PbAgO2 [P4/mmm] was studied in DFT-PBEsol, where its c13 equals 56.34 GPa, its c33 equals 120.1 GPa, its c44 equals 20.53 GPa, its Poisson's ratio (Voigt–Reuss–Hill average) equals 0.340, its longitudinal wave speed cL in a polycrystal equals 4.121 km/s and its transverse wave speed cT in a polycrystalline solid equals 2.031 km/s.